First-principles data

rhombohedral Nb2Mn3Ge (R-3m), neutral vacancy on the Mn sublattice, cell size N_atoms = 24 / r²SCAN (remark: doubtful) / net spin magnetization integrated over the cell 18.79 μB
MgTi2O4 (Fd-3m), Mn substituting for Ti, 25% Mn / vdW-DF2 / average DOS within approximately ±0.4 eV of the Fermi level 0.435 states/eV per atom / spin polarization around the Fermi energy 27.10 % / net spin magnetization integrated over the cell 6.25 μB / maximum local spin moment 4.262 μB